First-principles data

## TaMn4Os (space group F-43m)
PET-OMat-S (machine-learned potential) results
K0: 263 GPa

## V₂Ca₂O₇ (space group P1̄), [010] axis strained uniaxially by +1.5%
r²SCAN results
average volume per atom: 13 Å^3/atom